Computed values

Task: estimate the one-shot HSE06 on r2SCAN+rVV10 orbitals and geometries result for an unsupported 6-cation-layer HfO2 (101) slab cleaved from the tetragonal P42/nmc phase (indexed to lattice parameters 3.6, 3.6 and 5.2 Å, clean slab, each 45 Å² surface cell containing 1 O vacancy and 2 Sm on outermost-layer Hf sites) (remark: not checked against measurements; the doped film is only metastable).
Answer: solution energy (taking up bixbyite Sm2O3 and giving off monoclinic HfO2) -1.057 eV per Sm